Simulation summary

the 180° domain wall on (11-20) in wurtzite Al0.833Mg0.083Hf0.083N, the armchair inversion boundary, one random arrangement of 240 sites by r2SCAN+rVV10 (remark: not checked against measurements) => wall energy 267 mJ/m², mean barrier for the wall to move one step, held flat 232 mJ/m²
180° (010) wall between ferroelectric domains of Pca21 orthorhombic Hf$_{0.806}$Ti$_{0.194}$O$_{2}$, tetragonal pattern uninterrupted at the wall, in-register polar layers, 216-site random-alloy model, one configuration only by r2SCAN on r2SCAN+rVV10 geometries (remark: not checked against measurements) => wall energy 205 mJ/m², mean barrier for the wall to move one step, held flat (with oxygen staying in its cation tetrahedron) 47 mJ/m²
the 180° domain wall on (010) in polar orthorhombic (Pca21) Hf0.5Zr0.5O2, with the tetragonal pattern reversed and the polar layers in register, which is locally Pbca, cations ordered in planes that alternate along c by HSE06 on r2SCAN+rVV10 geometries (remark: not checked against measurements) => wall energy -12.4 mJ/m²
180° domain wall on the (10$\bar{1}$0) plane in wurtzite AgI, zigzag IDB* by r2SCAN (remark: not checked against measurements; the functionals may have ended in unlike forms of the wall) => wall energy 11.2 mJ/m²
the 180° domain wall on (010) in polar orthorhombic (Pca21) Hf0.125Zr0.875O2, with the tetragonal pattern reversed and the polar layers in register, which is locally Pbca, one random arrangement of 168 sites by HSE06 on r2SCAN+rVV10 geometries (remark: not checked against measurements) => wall energy -4 mJ/m²